Simulation summary

* intermetallic WMo2 (P-1, #2), (010) in-plane biaxial strain of +3%: LDA DOS within ~0.2 eV of E_F 0.614 states/eV per atom
* SnWMoSe6 (Cm): rVV10 DOS within ~0.2 eV of E_F 0.357 states/eV per atom, isotropic shear modulus μ (Hill approximation) 14.61 GPa, E_Hill 38.42 GPa, polycrystalline Poisson's ratio ν (Hill average) 0.315